Calculated properties

Task: estimate the HSE06 result for V_O + H near the interface of a-Al2O3 on bixbyite In2O3(001) (7.3 Å past interface 1 into the bixbyite In2O3) (remark: one site in one model; the passivant doesn't stay bonded at the defect; its depth differs with its charge; not checked against measurements).
Answer: binding energy (positive if bound) relative to interstitial H 7.3 Å into the bixbyite In2O3 (Fermi level at the VBM of bixbyite In2O3) -0.03 eV and binding energy (positive if bound) relative to interstitial H 7.3 Å into the bixbyite In2O3 (Fermi level at mid-gap of bixbyite In2O3) -0.03 eV